Simulation summary

| Crystal | System | Method | Remark | Result |
|---|---|---|---|---|
| interstitial H near the Al2O3/In-terminated InP(001) interface | 6.1 Å into the InP from interface 2, the lower cation-terminated (001) face of InP against Al2O3, bonded to 1 P at charge +1, bonded to 1 In at charge -1, Fermi level at the VBM of InP, against H2 molecules | hybrid DFT (HSE06) | one site in one model; its depth differs with its charge; not checked against measurements | formation energy (charge -1) 2.69 eV |
| Al(CH3)3Br adsorbate on D0₂₃-type ZrAl3(110), Al termination | - | RPBE//rev-vdW-DF2 | the same calculation in rev-vdW-DF2 missed its lab check | formation energy (against Al(s), HBr(g), CH4(g) and H2(g)) 0.56 eV |
| COOH adsorbed on Mo(110) precovered with 1.8 CH2CHCHCH2 per nm² | 1.12 nm² cell | rev-vdW-DF2 | this method missed its lab check on clean surfaces; the layer has a lower arrangement that the search missed | formation energy (against H2O(g), CH4(g) and H2(g)) 0.49 eV; change in adsorption energy from the clean surface (positive if weaker) -0.06 eV |
| O vacancy in the near-interface region of amorphous HfO2 on a single MoS2 layer | 5.0 Å inside amorphous HfO2 from interface 2, site coordinated by 3 Hf, Fermi level at the valence band maximum of single-layer MoS2, relative to O2 molecules | HSE06+D3(BJ) | one site in one model; not checked against measurements | formation energy (charge +1) 4.05 eV; formation energy (charge 0) 6.84 eV |
| SiH3SiH2SiH2/Si-terminated Mo3Si(110) with an Cl precoverage of 8.9 nm⁻² | supercell area of 1.35 nm² | rev-vdW-DF2 | this method missed its lab check on clean surfaces; the surface itself rearranges; the layer rearranges into a higher form than its reference, and a lower one may exist; an adsorbed state may be short-lived | formation energy (against SiH4(g) and H2(g)) 0.24 eV |
| fluorine incorporated in place of oxygen in an amorphous Ga-Zn-O network (Ga-to-Zn ratio of 1 to 2) | former O site (4 × Zn, originally 1.95, 1.97, 2.00, 2.02 Å), E_F at CB edge, vs. 1/2 F2 and 1/2 O2 | hybrid DFT (HSE06) | a learned potential made the glass; not checked against measurements; one site in one model; includes a lasting rearrangement of the glass | formation energy (charge +1) -1.23 eV |
| N on O's site near the interface of amorphous Al2O3 on amorphous InGa3Zn2O8 | 5.2 Å into the amorphous Al2O3 from interface 1, at a site bonded to 4 Al, Fermi level at the VBM of amorphous InGa3Zn2O8, against N2 molecules and O2 molecules | hybrid DFT (HSE06) | one site in one model; not converged with the cell's size; not checked against measurements | formation energy (charge +1) 3.45 eV |
| Al-terminated RuAl(100) with 13.0 O per nm² preadsorbed plus a further adsorbed O atom | supercell area of 1.07 nm² | r2SCAN+rVV10//rev-vdW-DF2 | the same calculation in rev-vdW-DF2 missed its lab check on clean surfaces; the surface itself rearranges; the layer rearranges into a lower form than its reference; may include a further rebuilding of the surface | formation energy (against H2O(g) and H2(g)) -1.19 eV; change in adsorption energy from the clean surface (positive if weaker) -0.24 eV |
| a Ge vacancy near the interface of GeO2 on Ge(001) | 7.9 Å into the Ge from interface 1, at a site bonded to 4 Ge, Fermi level at the VBM of Ge, against Ge | HISS | one site in one model; a nearby site is lower; a lower state of another sort isn't counted; not checked against measurements | formation energy (charge -4) 6.52 eV |
| V_Ga near the interface of SiO2 on the polar faces of Al0.25Ga0.75N | 1.2 Å into the Al0.25Ga0.75N from interface 2, the N face, (000-1), of Al0.25Ga0.75N against SiO2, at a site bonded to 4 N, Fermi level at the VBM of Al0.25Ga0.75N, against α-Ga | DFT (r2SCAN) | one site in one model; the defect moves or rebonds away from this site; includes a wider rearrangement of the stack; not converged with the cell's size; not checked against measurements | formation energy (charge +3) 2.84 eV |
| Ga substituting for Hf near the a-HfO2/a-InGaZn4O7 interface | 0.4 Å into the amorphous HfO2 from interface 2, at a site bonded to 7 O, Fermi level at the VBM of amorphous InGaZn4O7, against α-Ga and hcp Hf | HISS | one site in one model; a hybrid's energy for a metal is a doubtful reference; not checked against measurements | formation energy (charge +1) 5.54 eV; formation energy (charge 0) 8.04 eV; formation energy (charge -1) 9.64 eV |
| an As vacancy near the interface of pseudomorphic In0.5Ga0.5As on InP(001) | 6.6 Å into the In0.5Ga0.5As from interface 1, at a site bonded to 2 Ga + 2 In, Fermi level at the VBM of In0.5Ga0.5As, against grey As | hybrid DFT (HSE06) | one site in one model; not checked against measurements | formation energy (charge +3) 2.64 eV; formation energy (charge +2) 2.67 eV; formation energy (charge +1) 2.12 eV; formation energy (charge 0) 2.90 eV; formation energy (charge -2) 4.75 eV |
| CH2CCH adsorbed on Al-terminated Ni2Al3(10-11) | - | rev-vdW-DF2 | this method missed its lab check | formation energy (against CH4(g) and H2(g)) 2.52 eV |
| V_Si near the interface of SiO2 on strain-relaxed Si0.5Ge0.5(001) | 0.8 Å into the Si0.5Ge0.5 from interface 2, at a site bonded to 1 Ge + 2 O + 1 Si, Fermi level at the VBM of Si0.5Ge0.5, against Si | hybrid DFT (HSE06) | one site in one model; the defect moves or rebonds away from this site; not checked against measurements | formation energy (charge -1) 2.98 eV; formation energy (charge -2) 3.61 eV |
| CH2C adsorbed on Rh(100) | - | optB88-vdW//rev-vdW-DF2 | the same calculation in rev-vdW-DF2 missed its lab check | formation energy (against CH4(g) and H2(g)) 1.50 eV |
| V_C near the interface of SiO2 on the polar faces of 4H-SiC, model 3 | 0.7 Å into the 4H-SiC from interface 2, the C face, (000-1), of 4H-SiC against SiO2, at a site bonded to 4 Si, Fermi level at the VBM of 4H-SiC, against graphite | HISS | one site in one model; not checked against measurements | formation energy (charge +1) 2.83 eV; formation energy (charge -1) 8.25 eV; formation energy (charge -2) 11.67 eV |